DFT results

## Al2PAs in R3m, +1.5% uniaxial strain along [0001]
GGA-PBEsol results
remark: without LO-TO splitting
top zone-centre optical mode: 409 cm^-1

## Li2InCl5 in I4/m
SevenNet-l3i5 (machine-learned potential) results
remark: without LO-TO splitting
top zone-centre optical mode: 489 cm^-1

## In2NP in P3m1
MACE-MPA-0 (machine-learned potential) results
remark: without LO-TO splitting
top zone-centre optical mode: 473 cm^-1

## B2 N1 P1 in P$\bar{6}$m2, #187
GFN1-xTB (tight binding) results
remark: doubtful: it relaxed to a cell whose proportions differ from the given one's by over 8%; without LO-TO splitting
top zone-centre optical mode: 1357 cm^-1

## orthorhombic NaTaO3 in Pnma, at 6 GPa
GGA-PBEsol results
remark: without LO-TO splitting
top zone-centre optical mode: 960 cm^-1

## Na4 S1 Se1 in P4/mmm, #123, -1% (001) biaxial strain
r2SCAN+D3(BJ) results
remark: without LO-TO splitting
top zone-centre optical mode: 254 cm^-1

## Li3Co2TaO6 in C2/m
MACE-MPA-0 (machine-learned potential) results
remark: without LO-TO splitting
top zone-centre optical mode: 660 cm^-1

## 1T-nickel ditelluride, -3% [0001] uniaxial strain, lateral dimensions fixed
LDA results
remark: without LO-TO splitting
top zone-centre optical mode: 232 cm^-1

## Pt1 Ru1 in P4/mmm, #123, +0.8% (001) biaxial strain
WC results
remark: without LO-TO splitting
top zone-centre optical mode: 207 cm^-1

## Al1 Na1 Si1 in P4/nmm, #129, +0.75% uniaxial deformation along [001]
PET-MAD-S 1.6 (machine-learned potential) results
remark: without LO-TO splitting
top zone-centre optical mode: 399 cm^-1

## Ca1 O2 Zn1 in P$\bar{4}$m2, #115, +0.75% (001) biaxial strain
MACE-MPA-0+D3(BJ) (machine-learned potential) results
remark: without LO-TO splitting
top zone-centre optical mode: 475 cm^-1

## rock-salt tantalum carbide in Fm$\bar{3}$m, #225
GGA-PBEsol results
remark: without LO-TO splitting
top zone-centre optical mode: 562 cm^-1

## As2 B4 P1 Sb1 in Pmm2, #25
GGA-PBE results
remark: without LO-TO splitting
top zone-centre optical mode: 738 cm^-1

## Hg1 Mg2 Se1 Te2 in I$\bar{4}$m2, #119, +3.6% (001) biaxial strain
GGA-PBE results
remark: without LO-TO splitting
top zone-centre optical mode: 252 cm^-1

## Mg1 S2 Sr1 in R$\bar{3}$m, #166
GGA-PBE results
remark: without LO-TO splitting
top zone-centre optical mode: 271 cm^-1

## ScNbO$_{4}$ (scandium niobate) in P$\bar{4}$m2, #115, under 9 GPa
GGA-PBEsol results
remark: without LO-TO splitting
top zone-centre optical mode: 690 cm^-1